At the r²SCAN molecular dynamics level, one impact of a neutral 50 eV Xe atom on fluorinated monoclinic HfO2(-111), with 18.3 F per nm² (incident along the normal, aimed at a point 0.1 Å from the highest Hf atom, on a line that passes 0.54 Å from F 1.8 Å above the top and 0.10 Å from Hf at the top, slab at 0 K) (remark: not checked against measurements; one trajectory, not a mean) shows a kinetic energy of the reflected xenon atom of 1.79 eV, an E_out/E_in for reflected Xe of 3.6 %, a θ_f (scattered Xe, from normal) of 19 ° and a scattering angle of reflected Xe relative to the incident direction of 161 °. At the r²SCAN molecular dynamics level, one impact of a neutral 25 eV Xe atom on initially clean buckled-dimer Si(100)-p(2×2) with 10.2 Cl atoms added per nm² (normal incidence, impact parameter 1.55 Å to Cl (0.7 Å below the top) and 1.81 Å to another Cl (1.9 Å below the top), slab at 0 K) (remark: not checked against measurements; one trajectory, not a mean) shows a kinetic energy of the reflected xenon atom of 3.78 eV, an E_out/E_in for reflected Xe of 15.1 %, a θ_f (scattered Xe, from normal) of 27 ° and a scattering angle of reflected Xe relative to the incident direction of 153 °.